Simulation summary

- Ge-Se bond breaking by acid hydrolysis (H3O⁺, aqueous) in the GeH2(OH)-SeGeH3 cluster model of GeSe, 3 extra explicit H2O, [etchant] = 1 M, associative pathway: LC-ωPBE-D3(BJ)/SMD//B3LYP-D4 (remark: this method missed its lab check; the change with temperature is unreliable; probably too high, as the hydronium must stay beside the bond) common logarithm of the transition-state theory (TST) rate per bond per second in 1 molar etchant at 80 °C -3.8, common logarithm of the transition-state theory (TST) rate per bond per second in 1 molar etchant at 160 °C -2.5
- inward Si transport at the spin-polarized, ferromagnetic Ni(100) surface, θ = 1.8 Si atoms nm⁻², penetration from the preferred surface site to the preferred site 2.15–4.3 Å deep: RPBE on rescaled rev-vdW-DF2 geometries (remark: not checked against measurements; the saddle leads to a state with a displaced host atom) effective barrier for the overall process, ZPE not included 2.95 eV
- HfZrO4 in Pc, Ga on Hf's site next to La on Zr's site, polar orthorhombic phase, Hf and Zr in alternate (001) planes, charge -1, spin 1/2, about C1 symmetry, nucleus: O with 1 Hf at 2.12 Å, 1 O at 2.13 Å and 2 Zr at 2.15 to 2.19 Å, with the most spin: DD-PBE0 on HSE06 geometries (remark: this charge is never the stable one) isotropic ¹⁷O HFCC -63.9 MHz, anisotropic ¹⁷O hyperfine coupling constant b (A∥ = a + 2b) -81.9 MHz, nuclear quadrupole coupling constant of ¹⁷O -7.35 MHz, spin-up minus spin-down electron count in the atom's Voronoi cell 0.497 electrons
- a-In-Ga-O (cation ratio In:Ga = 1:2), O atom (bonded to 2 Ga; 3.26 Å from the defect) at an O vacancy holding two H (charge +2; as one H on metal and a hydroxyl; the missing O was bonded to 3 Ga; nearest metals Ga at 1.8 Å, Ga at 2.3 Å, Ga at 2.7 Å, Ga at 3.0 Å and Ga at 3.0 Å): r²SCAN (remark: not checked against measurements; a learned potential made the glass; without the cell's charged background, about 0.2 eV higher per unit of positive charge; with the core hole its sign may differ) ΔE_B(O 1s, initial state) with respect to the pristine-film O average -0.89 eV, ΔE_B(O 1s, initial state) with respect to the same site in the defect-free cell -0.07 eV
- Mo(110)-(2×1)-O, 0.5 ML O in threefold hollow sites, one impact of a neutral 25 eV Ar atom, incident along the normal, on a line that passes 0.97 Å from Mo 0.1 Å below the top and 1.70 Å from Mo at the top, slab at 0 K, depths below the host's highest atom, negative above it: r2SCAN molecular dynamics (remark: one trajectory, not a mean) projectile depth at 38 fs -0.88 Å, projectile depth at 53.2 fs -1.25 Å, projectile depth at 65.1 fs -1.79 Å, projectile depth at 76.2 fs -2.36 Å, projectile depth at 97.8 fs -3.52 Å, projectile depth at 108.6 fs -4.11 Å
- hydroxylated monoclinic HfO2(-111) with terminal and bridging OH densities of 2.3 and 2.3 nm⁻² respectively, band of the Hf-O stretch of OH bonded to two Hf (mixed with the bend of OH bonded to two Hf; the higher in wavenumber of 2 such; one mode per cell) at the reacting site before the step O-HfCl3* + H2O → O-HfCl2(OH)* + HCl (earlier: HfCl4 binds at O-H and loses Cl as HCl), in-plane cell area of 1.3 nm²: r2SCAN+rVV10 (remark: less sure, as it couples to atoms that were held) share of the assigned vibration in the band 46 %
- 4H-carborundum in P6_3mc, Pt at the Si position (Pt(Si)), 4H polytype, charge +1, spin 1/2, on the hexagonal site of Si, about Cs symmetry, nucleus: Si with 4 C at 1.86 to 1.88 Å, 3.15 Å from the atom with the most spin: PBEsol on HSE06 geometries (remark: the isotropic part lacks core polarization) isotropic hyperfine constant a(²⁹Si) 5.59 MHz, ²⁹Si dipolar hyperfine coupling T (A∥ = a_iso + 2T) -1.11 MHz
- c-indium sesquioxide, In vacancy neighboring Sn at the In position (V(In)–Sn(In)), 6-fold O-coordinated In site (mean distance 2.18 Å) and 6-fold O-coordinated In site (mean distance 2.19 Å), total magnetic moment 2 μB for q = +2 and 1 μB for q = +1: HISS (remark: the host also self-traps holes; such barriers missed their lab check, and real ones can be far lower) classical h⁺ capture barrier (CCD curve crossing, q_initial = +1) 0.00 eV, Marcus hole-capture barrier, q = +1 0.00 eV
- C2/m β-Ga2O3 as a free-standing (100) film of 6 cation layers, 12.2 × 3.0 × 5.8 Å indexing cell, p(2×1), bare, 1 Sc_Ga per 35 Å² cell, dopants away from both surfaces in the middle layers: PBEsol on r2SCAN+rVV10 geometries (remark: not checked against measurements) solution energy (taking up bixbyite Sc2O3 and giving off β-Ga2O3) 0.325 eV per Sc, magnitude of the doping-induced change in the vacuum-level step 0.15 eV
- reaction Ti(C6H6)2* → Ti(C6H6)* + C6H6* on Si-terminated C54-TiSi2(111) precovered with 1.7 C6H6 per nm², in-plane cell area 1.82 nm²: rev-vdW-DF2 (remark: this method missed its lab check on clean surfaces' barriers; the path may rise further; only an estimate, as no saddle converged) E_TS − E_IS, with the adsorbed reactant as initial state 0.91 eV
- polar orthorhombic (Pca2_1) Hf0.5Zr0.5O2, La on 3.12% of cation sites, Gd on 3.12% of cation sites, compensating O vacancies on 1.56% of O sites, all stresses relaxed to zero, one SQS model Hf15Zr15LaGdO63, homogeneous (not domain-wall) switching with polar and spacer layers swapped: r2SCAN+rVV10 (remark: 4f levels left out) transition-state volume per cation 34.07 Å³, theoretical E_g (at the transition state) 4.1 eV
- interstitial H near the interfaces of HfO2 over SiO2 on Si(110), 0.6 Å into the Si from interface 1, the upper (110) face of Si against SiO2, bonded to 1 Si at charge +1, bonded to 1 Si at charge -1: HSE06 (remark: one site in one model; this method missed its lab check) Fermi-contact term A_iso for Si-29, atom of highest spin density, q = 0 -32.6 MHz
- SiH2I adsorbate on Co/Si-terminated CoSi(100) with a preadsorbed iPr-dad density of 0.6 nm⁻², 1.56 nm² cell, iPr-dad: 1,4-diisopropyl-1,4-diazabutadiene: optB88-vdW//rev-vdW-DF2 (remark: the same calculation in rev-vdW-DF2 missed its lab check on clean surfaces; the clean surface's cell may differ in width) weakening of adsorption relative to the clean surface (positive if weaker) -0.16 eV
- pristine AlN (10-10) facet, C atom (in C9H24HfN3; bonded to 3 H and C; one of 3 alike) of reacted Hf(NEtMe)4 (split into C9H24HfN3 (on Al and N) and C3H8N (on Al)), coverage = 0.59/nm2: r2SCAN ΔSCF on r2SCAN+rVV10 geometries (remark: not checked against measurements; other products may be lower) ΔBE(C 1s) vs. C bonded to 3 H and 1 C in Hf(NEtMe)4(g) 0.05 eV, ground-state (initial-state) contribution to the C 1s CLS relative to C bonded to 3 H and C in gas-phase Hf(NEtMe)4 1.34 eV, final-state effect on the carbon 1s binding-energy shift relative to carbon bonded to 3 H and C in gas-phase Hf(NEtMe)4 -1.29 eV
- zinc-blende GaAs in F-43m, O on As's site next to Te on As's site, charge +1, spin 1/2, about C1 symmetry, nucleus: As with 4 Ga at 2.44 to 2.46 Å, 2.46 Å from the atom with the most spin: PBEsol on HSE06 geometries (remark: this charge is never the stable one; the isotropic part lacks core polarization; in a test radical the isotropic part was over 25% off the all-electron value) isotropic hyperfine coupling to arsenic-75 59.0 MHz, axial component T of the As-75 hyperfine tensor (A∥ = a_iso + 2T) 11.9 MHz
- rutile SnO2 in P42/mnm, Zn on Sn's site, charge +1, spin 3/2, about Cs symmetry: PBEsol on HSE06 geometries (remark: a lower, rearranged state exists; not a gapped ground state in this method) spin population summed over all O atoms 3.01 electrons, spin population summed over all Sn atoms -0.06 electrons, spin population summed over all Zn atoms 0.06 electrons